formula  symmetry  system  method  computed smallest valence-to-conduction band gap at the same k-point [eV]
trigonal ordered Ga₀.₅Al₀.₅N  P3m1  (112̄0) plane strained biaxially by -1%  GLLB-SC  4.664